DFT results

| compound | symmetry | case | theory | remark | result |
|---|---|---|---|---|---|
| PbCd2S3 | Cc | Cc order | DFT-PBEsol | - | energy of formation -0.51 eV/atom |
| ordered Sn0.2Si0.8C | P3m1 | - | DFT-PBEsol | - | calculated band gap 0.69 eV |
| rock-salt TiN | - | -0.75% biaxial strain in the (001) plane | GFN1-xTB (tight binding) | - | energy relative to the unstrained cell 1.022 meV/atom; mean in-plane stress, positive in tension -2.993 GPa |
| ordered MoSe0.25Te1.75 | P3m1 | -1% uniaxial strain along [1-100] | rev-vdW-DF2 | doubtful | mean electron mass 0.57 m_e |